orthorhombic Sc6NiZn5(0 1 0) surface (space group Cmmm, No. 65), 20.8 Å film
functional: HSE06 hybrid DFT
work function: 3.9 eV

monoclinic Pd5Te(0 1 0) surface (space group C2/m, No. 12), 11.9 Å film
functional: HSE06 hybrid DFT
work function: 4.5 eV

cubic MgScZnIn(1 1 0) surface (space group F-43m, No. 216), 12.0 Å film
functional: DFT-LDA
work function: 3.9 eV

HgSnBi2 (space group Fm-3m), (110) surface, 13.5 Å film
functional: r2SCAN meta-GGA
work function: 4.1 eV

PdRhSe3 (space group R-3), (10-10) surface, 7.3 Å film
functional: N12
work function: 4.8 eV

rhombohedral Hf2AsP(10-10) surface (space group R-3m, No. 166), 4.3 Å film
functional: HSE06 hybrid DFT
work function: 4.1 eV

FeNi2 (space group Cmcm), (001) surface, 7.0 Å film
functional: r2SCAN meta-GGA
work function: 4.7 eV

Ir2CoNi, (100)-oriented film, about 7 Å thick, with Ru for the outermost Co
functional: HSE06 hybrid DFT
remark: doubtful
work function: 4.9 eV

TaNb2Mo5 (space group I4/mmm), (100) surface, 9.0 Å film
functional: r2SCAN meta-GGA
work function: 4.5 eV

orthorhombic Sr2Cu2Zn(1 0 0) surface (space group Immm, No. 71), 8.5 Å film
functional: HISS
work function: 2.6 eV

monoclinic Sr5Ca2(0 0 1) surface (space group C2/m, No. 12), 9.1 Å film
functional: DFT (PBEsol)
work function: 2.5 eV

hexagonal HfTiGe(10-10) surface (space group P-62m, No. 189), 6.1 Å film
functional: r2SCAN meta-GGA
work function: 4.0 eV

trigonal AlNbCN(11-20) surface (space group P3m1, No. 156), 4.8 Å film
functional: r2SCAN+SOC
work function: 3.4 eV

rhombohedral Ta4Nb3(0001) surface (space group R-3m, No. 166), 13.2 Å film
functional: v2-sregTM
work function: 4.0 eV

tetragonal Au2Al(0 0 1) surface (space group I4_1/amd, No. 141), 17.1 Å film
functional: DFT (PBEsol)
work function: 4.7 eV

rutile MoO2 (space group P42/mnm), (110) surface, 6.9 Å film
functional: SCAN+rVV10
work function: 5.9 eV
experiment: MoO2 (P21/c): work function = 5.9 eV (photoemission spectroscopy)

orthorhombic Ti5MnPt6(0 0 1) surface (space group Immm, No. 71), 5.9 Å film
functional: BEEF-vdW
remark: doubtful
work function: 4.5 eV

CaYRhGa (space group Amm2), (010) surface, 4.0 Å film
functional: DFT (PBEsol)
work function: 2.8 eV

TiTa (space group Cmmm), (010) surface, 8.0 Å film
functional: HSE06 hybrid DFT
work function: 3.2 eV

orthorhombic BaCo2Ga5(0 1 0) surface (space group Immm, No. 71), 10.3 Å film
functional: DFT (PBEsol)
work function: 3.8 eV

tetragonal TaMo2(1 1 0) surface (space group P4/mmm, No. 123), 6.7 Å film
functional: r2SCAN meta-GGA
work function: 4.7 eV

trigonal Ba6NiAu(11-20) surface (space group P-31c, No. 163), 7.7 Å film
functional: r2SCAN meta-GGA
work function: 2.3 eV

monoclinic MgPt2Si2(1 0 0) surface (space group C2/m, No. 12), 9.9 Å film
functional: HSE06 hybrid DFT
work function: 4.3 eV

Ir2In5, (001)-oriented film, about 11 Å thick, with Zn for the outermost In
functional: DFT (PBEsol)
work function: 4.4 eV

Ca2MgPt2, (100)-oriented film, about 9 Å thick
functional: DFT (PBEsol)
work function: 3.3 eV

hexagonal TiVMo2N4(11-20) surface (space group P-6m2, No. 187), 5.6 Å film
functional: r2SCAN meta-GGA
work function: 3.7 eV

orthorhombic Ru2PtCuAl2(0 1 0) surface (space group Cmmm, No. 65), 12.6 Å film
functional: HISS+SOC
work function: 4.9 eV

V2W, (10-10) film, about 11 Å thick ({211} on the underlying cubic axes)
functional: r2SCAN meta-GGA
work function: 3.9 eV

hexagonal TaMo2C(11-20) surface (space group P6_3/mmc, No. 194), 7.5 Å film
functional: r2SCAN meta-GGA
work function: 3.9 eV

TaPdNiTe3, neutral Te vacancy (next to 3 Pd and 1 Ta) in a sheet, 36-atom cell
functional: HSE03
remark: doubtful
work function: 4.6 eV

tetragonal Co2Ni(1 0 0) surface (space group I4/mmm, No. 139), 4.9 Å film
functional: DFT-LDA
work function: 4.5 eV

AuGeTe4, (100)-oriented film, about 10 Å thick (on the ordered crystal's own axes)
functional: HSEsol+SOC
work function: 5.0 eV